DFT results

When the reaction Mo(cht)(CO)3 → C10H7MoO3* + H* (by C-H scission, and then H2O leaves to the gas, taking the surface's OH with it; Mo(cht)(CO)3 = tricarbonyl(cycloheptatriene)molybdenum) on wurtzite-structure (B4) CoO(0001) with 5.7 bridging OH per nm², standing in for the native oxide of cobalt (1.40 nm² supercell) is calculated with optB88-vdW//r2SCAN+rVV10 (remark: r2SCAN+rVV10 missed its lab check on barriers; a lower path may exist; includes a rearrangement of the surface; the adsorbed molecule has a nearly broken bond; this method nearly closes the oxide's gap), the ΔE‡ (from the adsorbed state) is 1.61 eV. When the reaction C5H13O3Si* + H2 → C5H14O3Si + H* at a full inhibitor layer of trimethoxy(propyl)silane (bound by Si(nPr)(OMe)3 + H* → SiC5H13O2* + CH4O; 2.0 per nm²) on amorphous WO3 with 4.1 OH per nm² (a model of tungsten's native oxide) (1.46 nm² cell) is calculated with ωB97M-V//r2SCAN+rVV10 (remark: r2SCAN+rVV10 missed its lab check on layers' densities and losses; one patch of a glass that a learned potential made; the adsorbed and transition states count from slightly different forms of the surface; the reference surface relaxed to a lower form), the ΔE‡ (from the adsorbed state) is 2.27 eV. When the reaction [C4H9S]* + Y(MeCp)3 → MeCp* + [C4H9S]Y(MeCp)2 (Y(MeCp)3 = tris(methylcyclopentadienyl)yttrium) at a full inhibitor layer of butanethiol (bound by BuSH → C4H9S* + ½ H2; 5.6 per nm²) on bare TiN(100) (1.78 nm² cell) is calculated with optB88-vdW//r2SCAN+rVV10 (remark: not checked against measurements; an inhibitor lifts off the surface, over an unknown barrier; from a constrained structure, not a true saddle; its electronic state is in doubt; the reference layer relaxed to a lower form), the ΔE‡ (from the adsorbed state) is 5.13 eV. We ran HSE06-D3(BJ)//r2SCAN+rVV10 on the reaction Ru(dmbd)(CO)3 → Ru(dmbd)(CO)2* + CO (Ru(dmbd)(CO)3 = tricarbonyl(2,3-dimethylbutadiene)ruthenium) on bare amorphous HfO2 (1.19 nm² cell) (remark: r2SCAN+rVV10 missed its lab check on barriers; a lower path may exist; one patch of a glass that a learned potential made) and found that its ΔE‡ (from the adsorbed state) is 1.39 eV and its apparent barrier (transition state vs. separated reactants) is 0.03 eV. We ran rev-vdW-DF2//r2SCAN+rVV10 on the reaction C4H7O2* + H2O → nPrCOOH + OH* at a full inhibitor layer of butanoic acid (bound by nPrCOOH + NH2* → C4H7O2* + NH3; 4.3 per nm²) on amorphous Si3N4 with 4.3 NH2 and 4.3 NH per 100 Å² of surface (1.16 nm² supercell) (remark: r2SCAN+rVV10 missed its lab check on layers' densities and losses; a higher saddle may lie on the way; a lower path may exist; an unconfirmed saddle; its edge-sharing tetrahedra may be unusually reactive; one patch of a glass that a learned potential made; the slab has a lower form) and found that its ΔE‡ (from the adsorbed state) is 0.86 eV and its apparent barrier (transition state vs. separated reactants) is 0.26 eV. When the reaction C6H9* + H2 → hexyne + H* at a full inhibitor layer of 3-hexyne (bound by hexyne → C6H9* + ½ H2; 3.0 per nm²) on Pt (111), bare (1.67 nm² supercell) is calculated with rev-vdW-DF2//r2SCAN+rVV10 (remark: r2SCAN+rVV10 missed its lab check on layers' densities and losses), the ΔE‡ (from the adsorbed state) is 0.68 eV, the apparent barrier (transition state vs. separated reactants) is 0.61 eV, the highest barrier measured from an on-path minimum is 0.77 eV, the reaction energy from the separated reactants to the adsorbed products is -0.72 eV, the reaction energy between isolated reactants and isolated products is 1.30 eV and the product desorption energy is 2.02 eV. We ran optB88-vdW//r2SCAN+rVV10 on the reaction Ru(PhEt)(Et-chd) → Ru(PhEt)* + Et-chd (Ru(PhEt)(Et-chd) = (1-ethyl-1,4-cyclohexadiene)(ethylbenzene)ruthenium) on amorphous SiO2 with 4.1 F per nm² (1.45 nm² cell) (remark: r2SCAN+rVV10 missed its lab check on barriers; a higher saddle may lie on the way; a lower path may exist; a structure isn't fully relaxed; an unconfirmed saddle; crowded by its periodic images; one patch of a glass that a learned potential made; the slab has a lower form) and found that its ΔE‡ (from the adsorbed state) is 2.03 eV. When the reaction [C8H17O3P]H* + MoCl5 → [C8H17O3P]MoCl4* + HCl at a full inhibitor layer of octylphosphonic acid (bound by OctPO3H2 → PC8H18O3* + ½ H2; 5.9 per nm²), less one molecule per cell, on Mo (110), bare (1.54 nm² supercell) is calculated with r2SCAN+rVV10 (remark: not checked against measurements; a higher saddle may lie on the way; from a constrained structure, not a true saddle; the adsorbed precursor is ionized, so this holds only at about one per cell; the reference layer relaxed to a lower form), the ΔE‡ (from the adsorbed state) is 1.01 eV. We ran ωB97M-V//r2SCAN+rVV10 on the reaction Ru(tmm)(CO)3 → Ru(tmm)(CO)2* + CO (Ru(tmm)(CO)3 = tricarbonyl(trimethylenemethane)ruthenium) on OH/H-terminated Si(100)-(2×1) (one of each per dimer, all OH on the same side of the dimer row) (1.18 nm² supercell) (remark: r2SCAN+rVV10 missed its lab check on barriers) and found that its ΔE‡ (from the adsorbed state) is 1.70 eV and its apparent barrier (transition state vs. separated reactants) is 1.10 eV. We ran rev-vdW-DF2//r2SCAN+rVV10 on the reaction Hf(OiPr)4 → Hf(OiPr)3* + OiPr* (Hf(OiPr)4 = tetraisopropoxohafnium) on bare Co(0001) (1.47 nm² cell) (remark: r2SCAN+rVV10 missed its lab check on barriers) and found that its ΔE‡ (from the adsorbed state) is 0.48 eV and its apparent barrier (transition state vs. separated reactants) is -1.47 eV. We ran optB88-vdW//r2SCAN+rVV10 on the reaction GeCl4 → GeCl3* + Cl* on (2×1)-reconstructed Si0.5Ge0.5(100) with each dimer atom capped by one H (1.22 nm² supercell) (remark: r2SCAN+rVV10 missed its lab check on barriers; one random arrangement of the alloy; other bonds change too) and found that its ΔE‡ (from the adsorbed state) is 1.40 eV and its apparent barrier (transition state vs. separated reactants) is 0.94 eV. When the reaction Co(iPr-amd)2 → Co(iPr-amd)* + iPr-amd* (Co(iPr-amd)2 = bis(N,N'-diisopropylacetamidinato)cobalt) on Ru (0001), bare (1.57 nm² supercell) is calculated with optB88-vdW//r2SCAN+rVV10 (remark: r2SCAN+rVV10 missed its lab check on barriers; a higher saddle may lie on the way; crowded by its periodic images; the adsorbed molecule has a nearly broken bond), the ΔE‡ (from the adsorbed state) is 0.18 eV. When the reaction Ru(EtCp)* + H2 → RuH(EtCp)* + H* (with that H on an atom that held the fragment) on amorphous MoO3 with 4.1 OH per nm² (a model of molybdenum's native oxide), carrying the product of O-H* + Ru(EtCp)2 → O-Ru(EtCp)* + EtCpH (1.46 nm² supercell) is calculated with rev-vdW-DF2//r2SCAN+rVV10 (remark: not checked against measurements; from a constrained structure, not a true saddle; one patch of a glass that a learned potential made; the reference surface relaxed to a lower form), the ΔE‡ (from the adsorbed state) is 0.72 eV and the apparent barrier (transition state vs. separated reactants) is 0.63 eV. When the reaction RuCpEt(CO)2 → Ru(C5H5)Et(CO)* + CO* (RuCpEt(CO)2 = dicarbonyl(cyclopentadienyl)(ethyl)ruthenium) on disordered RuO2 on Ru(0001) with an OH density of 3.8 nm⁻² (ruthenium native-oxide model) (1.57 nm² supercell) is calculated with optB88-vdW//r2SCAN+rVV10 (remark: r2SCAN+rVV10 missed its lab check on barriers; its electronic state is in doubt; one patch of a glass that a learned potential made), the ΔE‡ (from the adsorbed state) is 1.28 eV and the apparent barrier (transition state vs. separated reactants) is 0.19 eV. We ran optB88-vdW//r2SCAN+rVV10 on the reaction C8H20NSi* → CH2* + C7H18NSi* at a full inhibitor layer of butyl(dimethylamino)dimethylsilane (bound by SiMe2(nBu)(NMe2) → SiC8H20N* + ½ H2; 1.3 per nm²) on Cu (111), bare (1.48 nm² supercell) (remark: r2SCAN+rVV10 missed its lab check on layers' densities and losses; an unconfirmed saddle; other bonds change too; the saddle may be that of another motion) and found that its activation barrier is 1.57 eV. When the reaction Ru(tmm)(CO)3 → Ru(tmm)(CO)2* + CO* (Ru(tmm)(CO)3 = tricarbonyl(trimethylenemethane)ruthenium) on clean (110)-oriented NiAl surface (0.92 nm² supercell) is calculated with rev-vdW-DF2//r2SCAN+rVV10 (remark: r2SCAN+rVV10 missed its lab check on barriers; a higher saddle may lie on the way; a lower path may exist; the adsorbed molecule has a nearly broken bond), the ΔE‡ (from the adsorbed state) is 0.79 eV. We ran rev-vdW-DF2//r2SCAN+rVV10 on the reaction HfCp(NMe2)3 → C11H22HfN3* + H* (by C-H scission; HfCp(NMe2)3 = (cyclopentadienyl)tris(dimethylamido)hafnium) on clean (100)-oriented TiC surface (1.21 nm² supercell) (remark: r2SCAN+rVV10 missed its lab check on barriers) and found that its ΔE‡ (from the adsorbed state) is 1.09 eV and its apparent barrier (transition state vs. separated reactants) is -0.27 eV. We ran RPBE//r2SCAN+rVV10 on the reaction MoO2Br2 → MoOBr2* + O* on distorted bare cubic TaN(100) surface (1.54 nm² supercell) (remark: r2SCAN+rVV10 missed its lab check on barriers; a higher saddle may lie on the way; its electronic state is in doubt; other bonds change too; the ideal slab's distortion is peculiar to this cell; the saddle may be that of another motion) and found that its ΔE‡ (from the adsorbed state) is 1.00 eV and its apparent barrier (transition state vs. separated reactants) is -2.98 eV. When the reaction Hf(OtBu)4 → Hf(OtBu)3* + OtBu* (with one of the surface's OH pulled off it and onto the Hf in the product's settled form; Hf(OtBu)4 = tetrakis(tert-butoxo)hafnium) on OH-terminated amorphous InGaZnO4 (6.9 OH nm⁻²) (2.33 nm² supercell) is calculated with rev-vdW-DF2//r2SCAN+rVV10 (remark: r2SCAN+rVV10 missed its lab check on barriers; a lower path may exist; includes a rearrangement of the surface; one patch of a glass that a learned potential made; the adsorbed molecule has a nearly broken bond; the slab has a lower form), the ΔE‡ (from the adsorbed state) is 1.43 eV. When the reaction C6H5* + H2 → C6H6 + H* at a full inhibitor layer of C6H6 (bound by C6H6 → C6H5* + ½ H2; 2.7 per nm²) on W (110), bare (1.48 nm² supercell) is calculated with r2SCAN+rVV10 (remark: this method missed its lab check on layers' densities and losses; a lower path may exist; the saddle may be that of another motion), the ΔE‡ (from the adsorbed state) is 0.51 eV, the apparent barrier (transition state vs. separated reactants) is 0.43 eV and the highest barrier measured from an on-path minimum is 1.08 eV. When the reaction Mo(C6H6)* + H2 → Mo(H2)* + C6H6 (with the co-reactant's H-H bond parted) on amorphous TiO2 (4.1 OH/nm²) after the reaction Mo(C6H6)2 → Mo(C6H6)* + C6H6 (1.46 nm² supercell) is calculated with HSE06-D3(BJ)//r2SCAN+rVV10 (remark: not checked against measurements; a lower path may exist; a spin crossing wasn't calculated; one patch of a glass that a learned potential made; the precursor's own reaction is doubtful), the ΔE‡ (from the adsorbed state) is 1.22 eV and the apparent barrier (transition state vs. separated reactants) is 0.93 eV. We ran rev-vdW-DF2//r2SCAN+rVV10 on the reaction Ru(EtCp)* + H2 → RuH(EtCp)* + H* (with that H on an atom that held the fragment) on amorphous Ta2O5 with 4.7 OH per nm², carrying the product of O-H* + Ru(EtCp)(NC4H4) → O-Ru(EtCp)* + pyrrole (1.27 nm² cell) (remark: not checked against measurements; one patch of a glass that a learned potential made; the slab has a lower form) and found that its ΔE‡ (from the adsorbed state) is 1.23 eV, its apparent barrier (transition state vs. separated reactants) is 0.92 eV and its reaction energy from the separated reactants to the adsorbed products is 0.33 eV. When the reaction MoCl5 → MoCl4* + Cl* at a full inhibitor layer of aniline (bound by aniline → C6H6N* + H*; 3.6 per nm²) on bare CoSi2(111) with the surface stacking sequence Si/Co/Si (1.10 nm² supercell) is calculated with optB88-vdW//r2SCAN+rVV10 (remark: not checked against measurements; an unconfirmed saddle; the adsorbed precursor is ionized, so this holds only at about one per cell), the ΔE‡ (from the adsorbed state) is 0.66 eV.